First-principles data

Within PBEsol, a neutral iridium interstitial (Ir(i)) in tetragonal GeIr4La2Si3 (P-4m2, No. 115) (30-atom cell) is found to have an average DOS within approximately ±0.4 eV of the Fermi level of 0.438 states/eV per atom.